First-principles data

When CoAl (space group Pm-3m) (in shear on (123) along [-1-11], other stresses relaxed) is calculated with DFT (PBEsol) (remark: the same calculation in r2SCAN missed its lab check), the ideal shear strength (first peak of the true stress) is 12.6 GPa.